Calculations on tetragonal C$_{4}$GeSi$_{3}$ [#115] with r2SCAN meta-GGA yield an E$_{form}$ of -0.2 eV atom⁻¹.

Calculations on zinc-blende magnesium selenide [#216] ((111)-plane biaxial strain: +2.4%, cell clamped out of plane) with DFT-LDA yield a calculated band gap of 2.1 eV. Experimentally, unstrained MgSe (zinc blende, F-43m) has a band gap of 4.05 eV (300 K).

With PET-OMAD-S (machine-learned potential), we obtain for tetragonal N$_{5}$Sc$_{4}$Y [#87] a modulus of rigidity (Hill average) of 148.3 GPa, an E$_{Hill}$ of 353.2 GPa, a second-order elastic constant C$_{11}$ of 392.0 GPa, a second-order elastic constant C$_{12}$ of 90.85 GPa, a second-order elastic constant C$_{13}$ of 89.71 GPa and a second-order elastic constant C$_{33}$ of 388.9 GPa.

Calculations on hexagonal Ga$_{2}$MnSn$_{6}$ [#189] with DFT-LDA (remark: not the ground state; doubtful) yield a spin polarization near the Fermi level of -21.98 %.

Calculations on cubic MgNi$_{4}$Sc [#216] with MACE-MPA-0 (machine-learned potential) yield a volume of 13 Å³/atom.

Calculations on rhombohedral CdP$_{2}$Rb$_{4}$ [#166] with r2SCAN meta-GGA (remark: without LO-TO splitting) yield a highest Γ-point phonon frequency of 341 cm^-1.

Calculations on tetragonal Cd$_{4}$HgS$_{5}$ [#119] with PET-OMat-S (machine-learned potential) yield a volume of 26 Å³/atom.

Calculations on tetragonal AlCaSr$_{2}$ [#123] with PBEsol+SOC (remark: doubtful: it includes the strain energy of another functional's geometry) yield an E$_{form}$ of 0.0 eV atom⁻¹.

With HISS, we obtain for fluorite-type AuIn$_{2}$ a lowest ω$_{opt}$(Γ) (< 0 if imaginary) of 115.1 cm^-1.

Calculations on tetragonal titanium(IV) telluride (TiTe$_{2}$) [#139] with r2SCAN+rVV10 yield a lowest ω$_{opt}$(Γ) (< 0 if imaginary) of -41.53 cm^-1.

With HSE06 hybrid DFT, we obtain for cubic lithium tetrathioantimonate (Li$_{3}$SbS$_{4}$) [#215] (+0.5% (001) biaxial strain) a calculated band gap of 2.3 eV.

Calculations on tetragonal AgAu$_{3}$Mg$_{2}$Y$_{2}$ [#107] with HSE06 hybrid DFT yield a lowest ω$_{opt}$(Γ) (< 0 if imaginary) of 41.94 cm^-1.

With MS1, we obtain for BiPTe2S [P2/m] a calculated minimum direct energy gap of 0.218 eV.

Calculations on orthorhombic C$_{2}$Ge$_{6}$PbSi$_{7}$ [#44] (ε_[001] = +1.6%, uniaxial) with DFT-LDA yield an average DOS within approximately ±0.4 eV of the Fermi level of 0.219 states/eV per atom.

With HISS+SOC, we obtain for rhombohedral Ba$_{3}$La$_{2}$O$_{9}$Y$_{2}$ [#146] (remark: doubtful: it includes the strain energy of another functional's geometry) an E$_{mix}$ (ref. Ba$_{3}$Y$_{4}$O$_{9}$ and Ba$_{3}$La$_{4}$O$_{9}$, both R3) of -7.053 meV atom⁻¹.

With PET-OMAD-S (machine-learned potential), we obtain for rhombohedral N$_{2}$NaSb [#166] a second-order elastic constant C$_{44}$ of 40.54 GPa, a Poisson's ratio from the Hill-averaged bulk and shear moduli of 0.220, a longitudinal acoustic velocity (polycrystalline average) of 5.934 km/s, a transverse acoustic velocity v$_{T}$ in polycrystalline form of 3.554 km/s and a θ$_{D}$ from elastic constants of 502.9 K.

With HSE06 hybrid DFT, we obtain for tetragonal SiTiV [#129] (ε_[100] = +2%, uniaxial) a lowest ω$_{opt}$(Γ) (< 0 if imaginary) of 170.9 cm^-1.

With vdW-DF3-opt2, we obtain for KTlHfF6 [P312] a second-order elastic constant C$_{33}$ of 20.37 GPa, a second-order elastic constant C$_{44}$ of 8.48 GPa, a Poisson's ratio from the Hill-averaged bulk and shear moduli of 0.337, a longitudinal acoustic velocity (polycrystalline average) of 2.571 km/s, a transverse acoustic velocity v$_{T}$ in polycrystalline form of 1.276 km/s and a θ$_{D}$ from elastic constants of 158.3 K.

Calculations on trigonal Al$_{3}$Ga$_{3}$S$_{3}$Se$_{2}$Te [#157] (+1% (0001) biaxial strain) with rVV10 yield a lowest ω$_{opt}$(Γ) (< 0 if imaginary) of 67.34 cm^-1.

Calculations on tetragonal MgRu$_{2}$W [#123] with DFT (PBEsol) yield a compression modulus of 190 GPa.

With r2SCAN meta-GGA, we obtain for rhombohedral GeSc$_{2}$Se$_{4}$ [#160] a calculated minimum direct energy gap of 0.913 eV.

Calculations on B2 InLa with PET-OMAD-S (machine-learned potential) yield a volume of 29 Å³/atom.

Calculations on Bi2GeO5 [Cmc21] (+1.5% biaxial strain in the (100) plane) with HSE12s yield a calculated minimum direct energy gap of 3.892 eV. When Bi2GeO5 (orthorhombic, Cmc21) is measured, the optical gap is 3.35 eV (powder, nanostructure, from absorption edge near 370 nm, nanosheet microflowers, UV-vis diffuse reflectance).

With PBEsol+SOC, we obtain for hexagonal Co2Ge [P63/mmc] an average DOS within approximately ±0.2 eV of the Fermi level of 1.071 states/eV per atom.

Calculations on cubic Cu$_{4}$InSn [#216] with HSE06 hybrid DFT yield a lowest ω$_{opt}$(Γ) (< 0 if imaginary) of 61.07 cm^-1.

Calculations on orthorhombic B$_{2}$NP [#31] (ε_[010] = -2.25%, uniaxial) with r2SCAN meta-GGA yield a strain-induced change in total energy of 8.497 meV atom⁻¹ and a uniaxial normal stress (compression negative) of -13.84 GPa.

With r2SCAN meta-GGA, we obtain for rhombohedral ClHN$_{2}$Sr$_{4}$ [#166] a unit cell dimension a of 3.850 Å, a c lattice constant of 40.03 Å, a crystallographic density D$_{x}$ of 4.024 g/cm³ and an average nearest-neighbor distance ⟨d$_{NN}$⟩ of 2.696 Å.

With PET-OMat-S+D3(BJ) (machine-learned potential), we obtain for orthorhombic sodium metaborate (NaBO$_{2}$) [#36] (remark: doubtful: it relaxed to a cell whose proportions differ from the given one's by over 8%; without LO-TO splitting) a highest Γ-point phonon frequency of 1436 cm^-1.

Calculations on triclinic AsBiO$_{8}$Ta$_{2}$ [#2] with WC (remark: doubtful) yield a CBM effective mass of 1.34 m_0.

Calculations on LiYS2 [R-3m] with DFT (PBEsol) (remark: without LO-TO splitting) yield a highest Γ-point phonon frequency of 310 cm^-1.

With DFT (PBEsol), we obtain for cubic IrMoNbTi [#216] a second-order elastic constant C$_{44}$ of 94.42 GPa, a Poisson's ratio from the Hill-averaged bulk and shear moduli of 0.298, a longitudinal acoustic velocity (polycrystalline average) of 5.863 km/s, a transverse acoustic velocity v$_{T}$ in polycrystalline form of 3.146 km/s and a θ$_{D}$ from elastic constants of 420.5 K.

Calculations on orthorhombic O$_{2}$Ti$_{5}$Zr [#44] with SevenNet-l3i5 (machine-learned potential) (remark: doubtful: the cells may differ in a second way, such as a distortion that only some of them made, so their differences needn't come from the stated change) yield an E$_{form}$ of -1.4 eV atom⁻¹.